compound  symmetry  functional  result
Pd3Ag2As2  C2/m  r²SCAN  unscreened Drude plasma frequency ħω_p 4.25 eV; minimum Drude plasma frequency over polarization directions 3.27 eV; localised surface plasmon Q factor (−ε_1/ε_2) for 633 nm light 0.41; opaque-surface solar absorptance α_sol 40 %; daylight transmission at 10 nm thickness 33 %; energy width ΔE of the hyperbolic window 0.00 eV
C8H20N4P2S2  P21/c  r²SCAN+rVV10  electron DOS mass m_de 6.0 m0; 300 K effective density of conduction-band states N_C 3.7e+20 per cm³; gap to the next-higher conduction band 0.00 eV; hole mass 7.1 m0; valence-band density-of-states effective mass 7.1 m0; 300 K effective density of valence-band states N_V 4.8e+20 per cm³
ZnNpF6·3H2O  C2/c  r²SCAN  electron DOS mass m_de 21 m0; 300 K effective density of conduction-band states N_C 2.4e+21 per cm³; separation between the lowest conduction band and the next one of the same spin 0.04 eV; valence-band density-of-states effective mass 27 m0; 300 K effective density of valence-band states N_V 3.5e+21 per cm³; spacing between the uppermost valence band and the next one of like spin 0.23 eV
RbFeH4  C2/m  r²SCAN  atomic volume 12.5 Å^3/atom
TaNi2Al5  I4/mmm  r²SCAN  calculated band gap 0.00 eV
Sr2ScAg3Sb4  P-4m2  r²SCAN+rVV10  nearest-neighbour Ag–Sb distance 2.70 Å; nearest-neighbour Sc–Sb distance 2.88 Å; nearest-neighbour Sr–Ag distance 3.56 Å
Y3Fe2  P4/mbm  r²SCAN  magnetic moment at the Fe site 2.64 μ_B
Li2MnSn3O8  R-3m  r²SCAN+U  electron band mass 0.38 m0